DFT results

## Mg4SiGe3P2As6 (P1)
B1WC results
remark: doubtful: it includes the strain energy of another functional's geometry
energy of mixing from Mg2Si2PAs3 and Mg2Ge2PAs3 in the C2 structure: 0.241 meV/atom

## Mg2SiGePAs3 (P1)
PET-OMAD-S (machine-learned potential) results
energy of mixing from Mg2Si2PAs3 and Mg2Ge2PAs3 in the C2 structure: -0.073 meV/atom